DFT results

- Zr5GaIn2 in I4/mcm, #140: r²SCAN density 7.219 g/cm³, mean distance to the nearest neighbour 2.868 Å, lattice constant a 11.29 Å, lattice constant c 5.457 Å, mean distance from In to its 10 nearest neighbours 3.088 Å
- BiPTe3 in C2/m, #12: r2SCAN+D3(BJ) density 6.598 g/cm³, mean distance to the nearest neighbour 2.772 Å, lattice constant a 14.59 Å, lattice constant b 4.132 Å, lattice constant c 10.52 Å, β of the conventional cell 98.43 °
- Au8Al in I4/mmm, #139: r²SCAN density 17.19 g/cm³, mean distance to the nearest neighbour 2.832 Å, lattice constant a 8.682 Å, lattice constant c 4.107 Å, mean distance from Au to its 12 nearest neighbours 2.903 Å
- V4Cr4Mo in Cm: r²SCAN density 7.455 g/cm³, mean distance to the nearest neighbour 2.483 Å, lattice constant a 8.928 Å, lattice constant b 4.095 Å, lattice constant c 7.610 Å, β of the conventional cell 125.6 °
- PtCo3Ge4 in Pm, #6: r²SCAN density 10.00 g/cm³, mean distance to the nearest neighbour 2.355 Å, lattice constant a 5.341 Å, lattice constant b 3.370 Å, lattice constant c 6.110 Å, β of the conventional cell 90.41 °
- NiPtTe10 in C2/m, #12: r²SCAN density 7.170 g/cm³, mean distance to the nearest neighbour 2.715 Å, lattice constant a 10.41 Å, lattice constant b 8.140 Å, lattice constant c 9.823 Å, β of the conventional cell 121.7 °
- Ba2La2SbAs in Cmcm: r²SCAN density 5.717 g/cm³, mean distance to the nearest neighbour 3.376 Å, lattice constant a 6.914 Å, lattice constant b 18.05 Å, lattice constant c 6.976 Å, mean distance from Sb to its 9 nearest neighbours 3.493 Å
- Rh4P4Se3S in R3, #146: HSE density 7.050 g/cm³, mean distance to the nearest neighbour 2.278 Å, lattice constant a 8.105 Å, lattice constant c 9.993 Å, mean distance from Se to its 4 nearest neighbours 2.420 Å, mean distance from S to its 4 nearest neighbours 2.375 Å
- Zr3TiSe8 in R-3m, #166: HSE06+D3 density 5.098 g/cm³, mean distance to the nearest neighbour 2.614 Å, lattice constant a 7.444 Å, lattice constant c 19.41 Å, mean distance from Zr to its 6 nearest neighbours 2.674 Å
- Ca2Pd2AsP in Cm, #8: r²SCAN density 5.350 g/cm³, mean distance to the nearest neighbour 2.615 Å, mean distance from As to its 3 nearest neighbours 2.457 Å, mean distance from P to its 3 nearest neighbours 2.344 Å
- CsK3Au4 in Im-3m: r²SCAN density 6.548 g/cm³, mean distance to the nearest neighbour 3.496 Å, lattice constant a 8.075 Å, mean distance from Cs to its 8 nearest neighbours 3.496 Å, mean distance from K to its 8 nearest neighbours 3.496 Å
- CoAg3Ti3Al in C222, #21: GGA-PBEsol density 7.467 g/cm³, mean distance to the nearest neighbour 2.697 Å, lattice constant a 5.594 Å, lattice constant b 7.727 Å, lattice constant c 5.691 Å, mean distance from Al to its 12 nearest neighbours 2.812 Å
- TeP2O6Cl2 in P-3: HSE06+D3 density 2.681 g/cm³, mean distance to the nearest neighbour 1.659 Å, lattice constant a 5.148 Å, lattice constant c 9.618 Å, mean distance from Cl to its nearest neighbour 1.983 Å
- Pd20ZnCd3 in I4/mmm, #139: r²SCAN density 11.36 g/cm³, mean distance to the nearest neighbour 2.754 Å, lattice constant a 5.693 Å, lattice constant c 22.82 Å, mean distance from Zn to its 12 nearest neighbours 2.784 Å, mean distance from Cd to its 12 nearest neighbours 2.807 Å
- InHfZr4N4 in Cm, #8: r²SCAN density 8.095 g/cm³, mean distance to the nearest neighbour 2.255 Å, lattice constant a 13.85 Å, lattice constant b 3.285 Å, lattice constant c 6.625 Å, β of the conventional cell 103.6 °
- BaBiSbO4 in C2/m, #12: rev-vdW-DF2 density 6.221 g/cm³, mean distance to the nearest neighbour 2.123 Å, lattice constant a 19.64 Å, lattice constant b 4.357 Å, lattice constant c 6.705 Å, β of the conventional cell 97.97 °
- NaLiCaMgBr6 in R3: HSE density 3.412 g/cm³, mean distance to the nearest neighbour 2.741 Å, lattice constant a 7.102 Å, lattice constant c 19.18 Å, mean distance from Li to its 6 nearest neighbours 2.807 Å, mean distance from Na to its 6 nearest neighbours 2.953 Å
- Sr6AlGaO2 in Fm-3m, #225: r²SCAN density 3.993 g/cm³, mean distance to the nearest neighbour 2.785 Å, lattice constant a 10.29 Å, mean distance from Ga to its 12 nearest neighbours 3.637 Å, mean distance from Al to its 12 nearest neighbours 3.637 Å
- MnFe3B4 in Pc, #7: GGA-PBEsol density 7.002 g/cm³, mean distance to the nearest neighbour 1.955 Å, lattice constant a 4.112 Å, lattice constant b 4.112 Å, lattice constant c 7.730 Å, β of the conventional cell 105.4 °
- K5RbBr6 in Cm, #8: HSE density 2.767 g/cm³, mean distance to the nearest neighbour 3.320 Å, lattice constant a 8.047 Å, lattice constant b 13.94 Å, lattice constant c 8.569 Å, β of the conventional cell 108.3 °
- Ru5Ni6Co in Immm, #71: r²SCAN density 10.55 g/cm³, mean distance to the nearest neighbour 2.533 Å, lattice constant a 3.598 Å, lattice constant b 7.441 Å, lattice constant c 10.77 Å, mean distance from Ni to its 12 nearest neighbours 2.572 Å
- Al8P5Bi2As in Pm, #6: HSE density 3.869 g/cm³, mean distance to the nearest neighbour 2.422 Å, lattice constant a 8.089 Å, lattice constant b 4.032 Å, lattice constant c 12.06 Å, β of the conventional cell 109.6 °
- BaBiSb in C2/c: GGA-PBEsol density 7.757 g/cm³, mean distance to the nearest neighbour 3.452 Å, mean distance from Bi to its 6 nearest neighbours 3.294 Å, mean distance from Sb to its 6 nearest neighbours 3.275 Å
- Mg2HfTiO6 in R3, #146: r²SCAN density 5.759 g/cm³, mean distance to the nearest neighbour 1.964 Å, lattice constant a 5.156 Å, lattice constant c 27.88 Å, mean distance from Hf to its 6 nearest neighbours 2.081 Å
- Ga7BIn4P8As4 in Fmm2: r²SCAN density 4.754 g/cm³, mean distance to the nearest neighbour 2.351 Å, lattice constant a 7.882 Å, lattice constant b 7.886 Å, lattice constant c 33.84 Å, mean distance from Ga to its 4 nearest neighbours 2.411 Å
- LiTiCo4Si2 in P4/mmm, #123: GGA-PBEsol density 6.765 g/cm³, mean distance to the nearest neighbour 2.394 Å, mean distance from Ti to its 8 nearest neighbours 2.411 Å, mean distance from Li to its 8 nearest neighbours 2.389 Å
- HfZr3Co4Ni4Zn4 in P-43m, #215: r²SCAN density 9.063 g/cm³, mean distance to the nearest neighbour 2.595 Å, lattice constant a 6.009 Å, mean distance from Zr to its 8 nearest neighbours 2.606 Å, mean distance from Hf to its 8 nearest neighbours 2.589 Å
- ZnCdSn2As4 in P1, #1: r²SCAN density 5.541 g/cm³, mean distance to the nearest neighbour 2.540 Å, lattice constant a 7.312 Å, lattice constant b 7.319 Å, lattice constant c 13.40 Å, mean distance from Sn to its 4 nearest neighbours 2.625 Å
- MgGaAlS3Te in P1, #1: HSE density 3.310 g/cm³, mean distance to the nearest neighbour 2.342 Å, lattice constant a 5.618 Å, lattice constant b 5.843 Å, lattice constant c 6.464 Å, mean distance from S to its 3 nearest neighbours 2.346 Å
- AgAl3In2Se8 in P-4: r²SCAN density 4.675 g/cm³, mean distance to the nearest neighbour 2.429 Å, lattice constant a 5.655 Å, lattice constant c 11.67 Å, mean distance from In to its 4 nearest neighbours 2.618 Å, mean distance from Al to its 4 nearest neighbours 2.408 Å
- RuSnPb in Ima2, #46: r²SCAN density 11.43 g/cm³, mean distance to the nearest neighbour 2.811 Å, lattice constant a 5.860 Å, lattice constant b 6.521 Å, lattice constant c 6.497 Å, mean distance from Sn to its 15 nearest neighbours 3.285 Å
- Cd2MgZn3S6 in Pm, #6: GGA-PBEsol density 4.090 g/cm³, mean distance to the nearest neighbour 2.373 Å, lattice constant a 6.808 Å, lattice constant b 3.924 Å, lattice constant c 9.953 Å, β of the conventional cell 103.2 °